DFT results

We ran optB88-vdW//rev-vdW-DF2 on Al(C2H5)Br2 adsorbed on the Al/Sc-terminated Al3Sc(111) surface (remark: the same calculation in rev-vdW-DF2 missed its lab check; some starts fell apart, so it may be short-lived) and found that its adsorption energy, with more negative values meaning stronger binding is -2.09 eV and its ΔE_f [Al(s), HBr(g), CH4(g), H2(g) reference] is -3.08 eV.

We ran r2SCAN on an O atom (bonded to 2 In, 1 Ga and 1 Zn; 2.93 Å from the defect) at an O vacancy (charge 0; the missing O was bonded to 1 In, 1 Ga and 2 Zn; nearest metals In at 1.4 Å, Zn at 1.8 Å, Zn at 2.6 Å, Ga at 3.0 Å and Ga at 3.6 Å) in amorphous In-Ga-Zn oxide (In:Ga:Zn = 3:1:2) (remark: not checked against measurements; a learned potential made the glass; with the core hole its sign may differ) and found that its initial-state O 1s core-level binding energy shift relative to the O average in the defect-free film is 0.25 eV and its initial-state O 1s core-level shift (CLS) from the same atom's binding energy in the pristine structure is 0.01 eV.

When gaseous FeCl2 is calculated with PBE0-D3(BJ), the permanent dipole moment is 0.00 D, the E_HOMO is -8.35 eV, the calculated E_LUMO − E_HOMO is 4.69 eV, the zero-point vibrational energy (ZPVE) is 6.1 kJ mol⁻¹, the entropy at 298 K and standard pressure is 290 J/(mol K) and the strongest IR band position (harmonic) is 505 cm-1.

When tetragonal-phase WSi2(110) / TiN(111) (N-terminated) coincidence interface containing interstitial C (area per solute 0.71 nm², supercell with 4:9 surface cells, rotation angle 0.2°, in-plane strains in TiN of 1.2% and 0.4%) is calculated with RPBE (remark: the same calculation in r2SCAN missed its lab check; an idealized interface, with no sites tried inside the TiN), the Rice-Wang change in cleavage work per impurity atom (negative when embrittling), impurity left on the WSi2 side of the cleaved interface is -0.51 eV.